We ran r2SCAN on MgCN2 in P63/mmc and found that its unit-cell edge length a is 3.262 Å, its c lattice constant is 9.421 Å, its mass density is 2.460 g cm⁻³, its avg. NN distance rNN is 1.467 Å, its distance from carbon to the closest atom in its first coordination shell is 1.223 Å and its first-shell C bond distance (max.) is 1.223 Å.

When ordered In0.4Al0.6As0.6P0.4 in R3m, #160 is calculated with r2SCAN, the unit-cell edge length a is 4.081 Å, the c lattice constant is 49.90 Å, the mass density is 4.135 g cm⁻³, the avg. NN distance rNN is 2.437 Å, the distance from aluminum to the closest atom in its first coordination shell is 2.357 Å and the first-shell Al bond distance (max.) is 2.485 Å.

We ran PBEsol on Nb3V in Cmcm and found that its unit-cell edge length a is 8.929 Å, its b is 9.166 Å, its c lattice constant is 3.210 Å, its mass density is 8.336 g cm⁻³ and its avg. NN distance rNN is 2.726 Å.

We ran HSE06 on Ti2ZrNi4Sb4 in I-42m, #121 and found that its unit-cell edge length a is 5.929 Å, its c lattice constant is 11.70 Å, its mass density is 7.341 g cm⁻³, its avg. NN distance rNN is 2.519 Å, its distance from zirconium to the closest atom in its first coordination shell is 2.553 Å and its first-shell Zr bond distance (max.) is 2.553 Å.

We ran r²SCAN+D3(BJ) on 2H beta-GaSe (+0.75% uniaxial deformation along [1-100]) and found that its unit-cell edge length a is 3.773 Å, its c lattice constant is 16.10 Å, its mass density is 5.000 g cm⁻³, its avg. NN distance rNN is 2.444 Å, its distance from selenium to the closest atom in its first coordination shell is 2.457 Å and its first-shell Se bond distance (max.) is 2.462 Å. In experiments on unstrained GaSe (hexagonal, P63/mmc), the density is 5.03 g/cm³. In experiments on unstrained GaSe (β (GaS type), P63/mmc), a = 3.755 Å (β assignment uncertain).

When BSi2P in I-42d, #122 (pressure: 8 GPa) is calculated with r2SCAN, the unit-cell edge length a is 4.870 Å, the c lattice constant is 9.670 Å, the mass density is 2.837 g cm⁻³, the avg. NN distance rNN is 2.043 Å, the distance from phosphorus to the closest atom in its first coordination shell is 2.252 Å and the first-shell P bond distance (max.) is 2.252 Å.

When Ga2Se2Te in R-3m, #166 (biaxially strained by +0.5% in the (0001) plane) is calculated with r²SCAN+rVV10, the unit-cell edge length a is 3.794 Å, the c lattice constant is 28.56 Å, the mass density is 5.946 g cm⁻³, the avg. NN distance rNN is 2.595 Å, the distance from tellurium to the closest atom in its first coordination shell is 2.970 Å and the first-shell Te bond distance (max.) is 2.970 Å.

We ran r2SCAN on In2Te in R-3m, #166 (pressure: 2 GPa) and found that its unit-cell edge length a is 4.207 Å, its c lattice constant is 34.39 Å, its mass density is 6.752 g cm⁻³, its avg. NN distance rNN is 3.065 Å, its distance from indium to the closest atom in its first coordination shell is 3.037 Å and its first-shell In bond distance (max.) is 3.142 Å. In the lab, In2Te (phase not stated) at ambient pressure shows a density of 6.47 g/cm³.